DFT results

SiO2/GaN(1-100) interface, N vacancy (charge 0; spin moment 1 μB; 4.4 Å into the GaN from the interface; nearest its centre are Ga at 1.9 Å, Ga at 1.9 Å and Ga at 1.9 Å) in a stack by PBEsol on HSE06 geometries (remark: atoms' shifts narrowly missed their lab check; one small model of the interface) => initial-state N 1s BE shift due to the defect for the atom with the higher of 2 distinct values 3.2 Å from its center 0.05 eV, initial-state Ga 2p binding energy shift due to the defect, for a single atom 3.2 Å from the defect centre -0.04 eV, initial-state N 1s binding energy shift due to the defect, for a single atom 3.3 Å from the defect centre -0.05 eV
amorphous In-Zn oxide (In:Zn = 1:5), Zn atom (bonded to 4 O; 2.59 Å from the defect) at interstitial H (charge -1; as a hydroxyl; nearest metals Zn at 2.5 Å, Zn at 2.6 Å, Zn at 2.6 Å, Zn at 2.7 Å and In at 2.7 Å) by LAK on r²SCAN geometries (remark: such values missed their lab check; a learned potential made the glass; it may ionize in a larger cell; metals trap two of the electrons, and in HSE06 such forms are almost never as stable as charge +1; includes a lasting rearrangement of the glass) => zinc-67 quadrupolar coupling C_Q 20.3 MHz
NbAl3 [I4/mmm], Be on Nb's site by optB86b-vdW on r²SCAN geometries (remark: not checked against measurements) => solution energy of Be relative to bulk Be and bulk Nb 3.55 eV
reaction Ni(Me-amd)2(g) + [Al(CH3)2Cl]2(g) → NiAl(s) + Al(Me-amd)Cl2(g) + CH3NC(CH3)NCH2(g) + 1/2 H2(g) + 4 CH3(g), Me-amd: N,N'-dimethylacetamidinate by r²SCAN+rVV10//rev-vdW-DF2 (remark: this method missed its lab check, putting depositions too far uphill) => E_elec(products) − E_elec(reactants) 5.65 eV, Gibbs free energy of reaction at 200 °C and 1 bar partial pressure of each gas 2.00 eV, Gibbs free energy of reaction at 300 °C and 1 bar partial pressure of each gas 1.35 eV, Gibbs free energy of reaction at 400 °C and 1 bar partial pressure of each gas 0.71 eV
RuTi [Pm-3m], vacancy-mediated migration of Fe, substitutional on the Ru site, paired with a Ru vacancy, chemical potentials limited by the elemental phases or spontaneous vacancy formation, competing compounds neglected by RPBE on r²SCAN geometries (remark: the same calculation in r2SCAN missed its lab check; an upper bound; diffusion in real samples may be far faster) => diffusion activation energy at the equilibrium vacancy concentration under Ru-rich conditions 6.40 eV, diffusion activation energy at the equilibrium vacancy concentration under Ti-rich conditions 4.91 eV
hafnium disilicide [Cmcm], freestanding 0.97-nm-thick (010)-oriented thin film, 6-atomic-layer slab, both surfaces Si-terminated, unrelaxed spacing of 2.10 Å to the subsurface Hf layer, T = 300 K, transport along [100] by DFT (r2SCAN) (remark: not checked against measurements) => width-normalized ballistic conductance 10.7 G₀/nm, ballistic conductance per unit area 0.856 ×10¹⁵ S/m², ballistic conductance per unit area relative to bulk 2.34, σ/σ_bulk in the constant relaxation time approximation with τ = τ_bulk 1.72
anatase cell of 16 TiO2 units with 1 La and 1 P occupying Ti positions, minimum-energy configuration among those examined, symmetry P1, at zero applied stress by DFT-PBEsol (remark: not checked against measurements) => lowest zone-centre optical mode frequency (48-atom cell, LO–TO splitting neglected) 42 cm^-1, highest optical phonon frequency at q = 0 (48-atom cell, no non-analytical correction) 1015 cm^-1
Si-doped rutile GeO2 (P42/mnm) with 2.08% of the Ge sites substituted (7.5×10²⁰ cm⁻³), neutral dopants in a periodic supercell, undoped r2SCAN lattice parameters, without SOC by TASK on r²SCAN geometries (remark: the same calculation in HSE06 missed its lab check) => calculated energy gap change due to doping, between the band edges of host character 0.003 eV
B-niobium pentoxide, Na_Nb center by r²SCAN with HSE06 band edges (remark: the host's gap is unsure; the carriers probably lie mostly on the host's atoms) => ε(0/4-) − E_v 1.77 eV, E_c − ε(0/4-) 2.29 eV
amorphous form of InGaZnO4, Zn atom (neighbours O at 1.90, 1.99 and 2.12 Å; H at 1.76 Å; nearest metal Ga at 2.86 Å; 1.76 Å from the defect) at an O vacancy holding one H (charge 0; as H on metal; the missing O was bonded to 1 Ga and 2 Zn; nearest metals Ga at 1.9 Å, Zn at 1.9 Å, Zn at 2.2 Å, Zn at 3.4 Å and Ga at 3.8 Å) by DFT (r2SCAN) (remark: a learned potential made the glass; it may ionize in a larger cell; this form is never the stable one in HSE06) => s-channel spin population in the atom's projector augmented-wave sphere 0.008 electrons, p spin population ρ_p inside the atom's PAW sphere 0.009 electrons, net spin of d character in the atom's projector augmented-wave sphere 0.006 electrons
Y,H-codoped t-HfO2 (P42/nmc) with 6.25% Y on the cation sublattice and 3.12% H on the anion sublattice, relaxed lattice parameters and positions (zero stress), one Hf30Y2O62H2 SQS, no configurational averaging by DFT-PBEsol (remark: not checked against measurements) => shortest lattice parameter of the pseudocubic cell 5.056 angstrom, intermediate axis length of the pseudocubic unit cell 5.066 angstrom, largest of the three pseudocubic cell lengths 5.160 angstrom
ordered Ga0.5Al0.5Sb [P-4m2], Ge_Al center, ordered alloy by hybrid DFT (HSE06) (remark: this method missed its lab check) => highest stable defect charge state 1 e, lowest thermodynamically stable charge state 0.00 e